Task: estimate the LDA (VWN) result for Ti$_{2}$InC MAX phase (uniaxial strain ∥ [0001]: -2.25%, transverse dimensions constant).
Answer: average DOS within approximately ±0.2 eV of the Fermi level 0.316 states/eV per atom

Task: estimate the HSE06 result for HfNbVN$_{3}$ (Cm, no. 8).
Answer: average DOS within approximately ±0.2 eV of the Fermi level 0.475 states/eV per atom

Task: estimate the r²SCAN result for TiNiCuAl (F$\bar{4}$3m, no. 216) (ε$_{biax}$ = +0.5% in the (001) plane).
Answer: average DOS within approximately ±0.2 eV of the Fermi level 0.483 states/eV per atom, average electron speed at the Fermi level 3.281 10⁵ m/s, E$_{strained}$ − E$_{unstrained}$ 0.364 meV/atom and average in-plane stress (tensile positive) 0.881 GPa

Task: estimate the PBEsol result for 1T-PdSe2 (P-3m1) (-2% uniaxial strain along [0001]).
Answer: average DOS within approximately ±0.2 eV of the Fermi level 0.415 states/eV per atom, average electron speed at the Fermi level 5.833 10⁵ m/s, E$_{strained}$ − E$_{unstrained}$ 1.556 meV/atom and σ$_{uniaxial}$ (tensile > 0) -1.280 GPa

Q: What does r²SCAN give for Sr$_{2}$AuCu (Fm$\bar{3}$m, no. 225)?
A: The average DOS within approximately ±0.2 eV of the Fermi level is 0.728 states/eV per atom, the average electron speed at the Fermi level is 5.991 10⁵ m/s, the unscreened plasma energy averaged over polarisation directions is 5.675 eV and the product of resistivity and electron mean free path, averaged over directions is 10.91 10⁻¹⁶ Ω m².

Q: What does HISS+SOC give for TaWSe$_{3}$S (Pm, no. 6) (ε$_{biax}$ = -1.5% in the (001) plane)?
A: The average DOS within approximately ±0.2 eV of the Fermi level is 0.346 states/eV per atom.

Task: estimate the HISS+SOC result for BaN$_{2}$ (C2/c, no. 15).
Answer: average DOS within approximately ±0.2 eV of the Fermi level 0.357 states/eV per atom

Q: What does r2SCAN-L give for YWO$_{4}$ (Cmmm, no. 65) (remark: doubtful: a missing or small moment may come from starting with too little spin, or none)?
A: The average DOS within approximately ±0.2 eV of the Fermi level is 0.431 states/eV per atom.

Q: What does r²SCAN give for Sr$_{2}$MgZn (R3m, no. 160)?
A: The average DOS within approximately ±0.2 eV of the Fermi level is 0.968 states/eV per atom, the average electron speed at the Fermi level is 4.309 10⁵ m/s, the unscreened plasma energy averaged over polarisation directions is 4.310 eV, the ħω_p,ab is 4.495 eV, the intraband plasma frequency ω$_{p}$ (E ∥ c) is 3.914 eV and the product of resistivity and electron mean free path, averaged over directions is 14.46 10⁻¹⁶ Ω m².

Task: estimate the PBEsol result for Ir$_{2}$NiCuAl$_{4}$ (Cmmm, no. 65).
Answer: average DOS within approximately ±0.2 eV of the Fermi level 0.295 states/eV per atom, G$_{VRH}$ 91.61 GPa, isotropic Young's modulus in the Voigt–Reuss–Hill (VRH) scheme 237.5 GPa, Voigt-Reuss-Hill Poisson ratio ν$_{VRH}$ 0.296, longitudinal wave speed c$_{L}$ in a polycrystal 5.643 km s⁻¹ and shear sound speed (polycrystalline) 3.037 km s⁻¹

Q: What does HSE12s+SOC give for NiTe (R$\bar{3}$m, no. 166) (uniaxially strained by -2% along [1$\bar{1}$00])?
A: The average DOS within approximately ±0.2 eV of the Fermi level is 0.526 states/eV per atom and the average electron speed at the Fermi level is 6.420 10⁵ m/s.

Q: What does mBEEF give for FePdAl$_{2}$ (P4/mmm, no. 123)?
A: The average DOS within approximately ±0.2 eV of the Fermi level is 0.228 states/eV per atom and the average electron speed at the Fermi level is 6.156 10⁵ m/s.

Q: What does TM give for Mg$_{2}$Ga (P$\bar{6}$2m, no. 189)?
A: The average DOS within approximately ±0.2 eV of the Fermi level is 0.301 states/eV per atom.

Task: estimate the PBEsol result for SrNiPtZn$_{2}$ (Cmcm, no. 63) (remark: doubtful).
Answer: average DOS within approximately ±0.2 eV of the Fermi level 0.355 states/eV per atom

Task: estimate the r2SCAN+SOC result for TiPdGe (P-62m).
Answer: average DOS within approximately ±0.2 eV of the Fermi level 0.487 states/eV per atom

Task: estimate the LDA result for Ge$_{3}$Si$_{2}$C (P3m1, no. 156).
Answer: average DOS within approximately ±0.2 eV of the Fermi level 0.097 states/eV per atom, G$_{VRH}$ 65.79 GPa, isotropic Young's modulus in the Voigt–Reuss–Hill (VRH) scheme 161.7 GPa, C$_{11}$ 182.2 GPa, C$_{12}$ 58.26 GPa and C$_{13}$ 44.85 GPa

Q: What does HSE12s give for LaAuGa$_{6}$ (P4/mmm, no. 123)?
A: The average DOS within approximately ±0.2 eV of the Fermi level is 0.188 states/eV per atom.

Q: What does SOGGA give for BaAgF6 (R-3m)?
A: The average DOS within approximately ±0.2 eV of the Fermi level is 0.635 states/eV per atom.

Task: estimate the PBEsol result for dhcp Pd (P63/mmc) (-1.6% uniaxial strain along [11-20]).
Answer: average DOS within approximately ±0.2 eV of the Fermi level 2.102 states/eV per atom, average electron speed at the Fermi level 2.464 10⁵ m/s, E$_{strained}$ − E$_{unstrained}$ 1.867 meV/atom and σ$_{uniaxial}$ (tensile > 0) -2.892 GPa

Task: estimate the r²SCAN result for full-Heusler CrCo$_{2}$Al ((001) biaxial strain, ε$_{∥}$ = +2%, ε$_{⊥}$ = 0).
Answer: average DOS within approximately ±0.2 eV of the Fermi level 0.647 states/eV per atom, average electron speed at the Fermi level 2.042 10⁵ m/s, degree of spin polarisation around E$_{F}$ 83.16 %, maximum local spin moment 1.622 μ_B, E$_{strained}$ − E$_{unstrained}$ 12.78 meV/atom and average in-plane stress (tensile positive) 8.541 GPa

Q: What does HSE06 give for TiWB$_{2}$ (Amm2, no. 38)?
A: The average DOS within approximately ±0.2 eV of the Fermi level is 0.147 states/eV per atom.

Task: estimate the rev-vdW-DF2 result for FeRhCoSi (F-43m) (-1% uniaxial strain along [001]).
Answer: average DOS within approximately ±0.2 eV of the Fermi level 1.441 states/eV per atom, average electron speed at the Fermi level 1.931 10⁵ m/s, degree of spin polarisation around E$_{F}$ -70.69 %, maximum local spin moment 2.786 μ_B, E$_{strained}$ − E$_{unstrained}$ -0.462 meV/atom and σ$_{uniaxial}$ (tensile > 0) 0.760 GPa

Q: What does WC give for CdSbP (I2$_{1}$2$_{1}$2$_{1}$, no. 24)?
A: The average DOS within approximately ±0.2 eV of the Fermi level is 0.016 states/eV per atom.

Q: What does PBEsol give for La$_{2}$Rh (R$\bar{3}$m, no. 166) (ε$_{biax}$ = -1.6% in the (0001) plane)?
A: The average DOS within approximately ±0.2 eV of the Fermi level is 1.097 states/eV per atom, the average electron speed at the Fermi level is 3.529 10⁵ m/s, the E$_{strained}$ − E$_{unstrained}$ is 1.963 meV/atom and the average in-plane stress (tensile positive) is -0.556 GPa.

Task: estimate the WC result for ScRh$_{3}$B$_{2}$ (P6/mmm, no. 191) (keeping the YRh$_{3}$B$_{2}$ lattice).
Answer: average DOS within approximately ±0.2 eV of the Fermi level 0.419 states/eV per atom

Task: estimate the PBEsol result for Zr$_{2}$AlSi$_{2}$ (Immm, no. 71).
Answer: average DOS within approximately ±0.2 eV of the Fermi level 0.436 states/eV per atom, G$_{VRH}$ 84.96 GPa, isotropic Young's modulus in the Voigt–Reuss–Hill (VRH) scheme 212.2 GPa, unscreened plasma energy averaged over polarisation directions 4.182 eV, product of resistivity and electron mean free path, averaged over directions 15.84 10⁻¹⁶ Ω m² and Voigt-Reuss-Hill Poisson ratio ν$_{VRH}$ 0.249

Task: estimate the r²SCAN result for Pt$_{4}$Hg (R$\bar{3}$m, no. 166).
Answer: average DOS within approximately ±0.2 eV of the Fermi level 1.264 states/eV per atom

Q: What does LAK give for NbNi$_{2}$Cu (I4/mmm, no. 139)?
A: The average DOS within approximately ±0.2 eV of the Fermi level is 0.872 states/eV per atom and the average electron speed at the Fermi level is 1.706 10⁵ m/s.

Q: What does HSE12 give for Hf$_{2}$NbIn (P4/mmm, no. 123)?
A: The average DOS within approximately ±0.2 eV of the Fermi level is 0.560 states/eV per atom.

Task: estimate the optB88-vdW result for Mg$_{2}$Sc$_{3}$Ag (P4/mmm, no. 123).
Answer: average DOS within approximately ±0.2 eV of the Fermi level 1.085 states/eV per atom

Task: estimate the LDA result for BaCuP (P6$_{3}$/mmc, no. 194).
Answer: average DOS within approximately ±0.2 eV of the Fermi level 0.226 states/eV per atom

Q: What does HSE06 give for ZrCuGaAl (Pmmm, no. 47)?
A: The average DOS within approximately ±0.2 eV of the Fermi level is 0.268 states/eV per atom, the average electron speed at the Fermi level is 7.445 10⁵ m/s, the G$_{VRH}$ is 74.76 GPa, the isotropic Young's modulus in the Voigt–Reuss–Hill (VRH) scheme is 184.5 GPa, the Voigt-Reuss-Hill Poisson ratio ν$_{VRH}$ is 0.234 and the longitudinal wave speed c$_{L}$ in a polycrystal is 5.792 km s⁻¹.